Simulation summary

When a neutral P atom on C's site in H-passivated diamond(110) (cell cross-section 1.07 nm² parallel to the surface) is calculated with r2SCAN+rVV10 (remark: this method missed its lab check; a carrier lies partly on the slab's underside; its electronic state is in doubt), the segregation energy from the fifth atomic plane to the topmost plane (negative means favourable) is -1.82 eV, the segregation energy from the fifth to the second atomic layer (negative if favourable) is -0.52 eV, the fifth-to-third atomic layer segregation energy ΔE_seg (negative when energetically favored) is -0.14 eV, the segregation energy E(L4) − E(L5) is -0.03 eV and the segregation energy from the fifth atomic layer to the top atomic layer, with that site's H gone to the gas as ½ H2 (negative if favourable) is -3.19 eV.
When a neutral Si atom on In's site in clean InP(111)A-2×2 (1.80 nm² cell) is calculated with r2SCAN+rVV10 (remark: this method missed its lab check; may include the trapping of the dopant's carrier), the segregation energy from the fifth atomic plane to the topmost plane (negative means favourable) is -0.44 eV and the fifth-to-third atomic layer segregation energy ΔE_seg (negative when energetically favored) is -0.35 eV.